Calculated properties

According to r²SCAN+rVV10, Mo_5 adsorbed on TMS-functionalized α-cristobalite SiO$_{2}$(101) (2.4 O-TMS and 2.4 OH groups per nm²) (remark: this method missed its lab check; reactions weren't searched for, so a lower one may exist) has a relative energy of the surface-bond-cleaving geometry versus the lowest-lying intact geometry of -0.80 eV.